We ran r²SCAN on PdLa4N (C2/c) and found that its interband ε2 (3 eV) is 6.6 and its interband ε2 (5 eV) is 6.5. We ran r²SCAN on NaCl3 (sodium trichloride) (Pm-3n) and found that its interband ε2 (0.5 eV) is 12, its interband ε2 (0.75 eV) is 8.9, its interband ε2 (1 eV) is 7.3, its interband ε2 (1.25 eV) is 4.2, its interband ε2 (1.5 eV) is 2.4 and its interband ε2 (2 eV) is 1.1.